Simulation summary

perovskite BaTiO3 with 4 La for Ba and 4 Sc for Ti in 8 formula units, one quasi-random cell, stress-free, space group Cc, pseudocubic axes a ≤ b ≤ c, single domain at 0 K and fixed strain by r²SCAN+rVV10 with PBEsol's Born charges and ε∞ (remark: this method missed its lab check; the cell is polar, so this may be a frozen ferroelectric's response) → relative permittivity ε$_{r}$ in the b direction from the D–E chord between ±1 MV/cm 53.0, electric-field-induced polarisation at 1 MV/cm along the stiffer of +b and −b 4.13 μC/cm², energy-storage density W at E = 1 MV/cm (E ∥ b, stiffer polarity) 2.02 J/cm³, induced dipole moment per unit volume at 1 MV/cm along the dielectrically softer sense of b 5.07 μC/cm², stored energy density at 1 MV/cm along the b axis for the softer field polarity 2.69 J/cm³
MgO/ZnO superlattice (rock salt, (111) orientation), R$\bar{3}$m symmetry, 2/2 cation layers per period, zero-stress geometry, a ≤ b ≤ c in pseudocubic notation, single-domain state at constant strain and 0 K by r²SCAN+rVV10 with PBEsol's Born charges and ε∞ (remark: not checked against measurements; r2SCAN+rVV10 misses the rise in permittivity seen in real (Be,Mg)O films) → dielectric constant κ normal to the layers, averaged over the field range ±1 MV/cm 13.3, induced dipole moment per unit volume perpendicular to the layers at 1 MV/cm 1.09 μC/cm², energy storage density at 1 MV/cm perpendicular to the layers 0.54 J/cm³
superlattice of alternating (111) layers of perovskite BaTiO$_{3}$ and CaTiO$_{3}$, 3/1 stacking of cation planes, stress-free, space group P1, pseudocubic axes a ≤ b ≤ c, single domain, 0 K, fixed strain by r²SCAN+rVV10 with PBEsol's Born charges and ε∞ (remark: this method missed its lab check; the cell is polar, so this may be a frozen ferroelectric's response) → dielectric constant κ normal to the layers, averaged over the field range ±1 MV/cm 164, polarization induced by 1 MV/cm normal to the layers, in the stiffer sense 9.90 μC/cm², U at 1 MV/cm along the stacking direction, stiffer polarity 4.07 J/cm³, induced P at 1 MV/cm across the layers, softer sense 19.04 μC/cm², energy density stored at 1 MV/cm normal to the layers, in the softer sense 9.43 J/cm³
zinc-doped anatase TiO$_{2}$ (16 f.u. cell, 1 Ti → Zn, 1 additional Zn inserted interstitially), most stable ordering found, fully relaxed to zero stress, SG Pmm2, axes of the undistorted anatase cell with a ≤ b, monodomain at 0 K, constant strain by LDA (remark: the same calculation in r2SCAN+rVV10 missed its lab check; functionals give different space groups; the cell is polar, so this may be a frozen ferroelectric's response) → large-signal ε$_{r}$ (E ∥ a, ±1 MV/cm) 71.7, change in a-axis polarization from 0 to 1 MV/cm 6.26 μC/cm², energy-storage density W at E = 1 MV/cm (E ∥ a) 2.84 J/cm³
Y/P co-substituted rutile TiO$_{2}$ (1 Y and 1 P per 16 f.u., each replacing one Ti), lowest in energy of the configurations sampled, zero-stress P1 structure, undistorted rutile axes a ≤ b, monodomain at 0 K with strain held fixed by r²SCAN+rVV10 with PBEsol's Born charges and ε∞ (remark: this method missed its lab check; the rutile cell can't hold a distortion that may lower it; the cell is polar, so this may be a frozen ferroelectric's response; undoped rutile TiO2 comes out much too soft) → effective k value along c over ±1 MV/cm 140, ΔP$_{c}$ at 1 MV/cm (E ∥ c, stiffer sense) 11.82 μC/cm², stored energy density U for a 1 MV/cm field in the less polarizable sense of the c axis 5.10 J/cm³, polarization change ΔP from 0 to 1 MV/cm along the softer of the ±c directions 12.88 μC/cm², ESD at 1 MV/cm (along c, softer polarity) 5.59 J/cm³
perovskite SrZrO3 with 1 Al for Zr and 1 interstitial H in 8 formula units, lowest arrangement found, stress-free, space group P1, pseudocubic axes a ≤ b ≤ c, single domain at 0 K and fixed strain by GGA-PBEsol (remark: not checked against measurements; the cell is polar, so this may be a frozen ferroelectric's response) → effective k value along c over ±1 MV/cm 43.3, ΔP$_{c}$ at 1 MV/cm (E ∥ c, stiffer sense) 3.71 μC/cm², stored energy density U for a 1 MV/cm field in the less polarizable sense of the c axis 1.85 J/cm³, polarization change ΔP from 0 to 1 MV/cm along the softer of the ±c directions 3.77 μC/cm², ESD at 1 MV/cm (along c, softer polarity) 1.88 J/cm³
perovskite SrZrO$_{3}$ supercell of 8 formula units with 1 Sr replaced by Zr and another 1 Sr removed, minimum-energy configuration among those tried, full stress relaxation, space group 25, pseudocubic axes a ≤ b ≤ c, no domain walls, at 0 K, fixed strain by LDA (remark: not checked against measurements; the cell is polar, so this may be a frozen ferroelectric's response) → large-signal ε$_{r}$ (E ∥ a, ±1 MV/cm) 50.0, change in a-axis polarization from 0 to 1 MV/cm 4.33 μC/cm², energy-storage density W at E = 1 MV/cm (E ∥ a) 2.14 J/cm³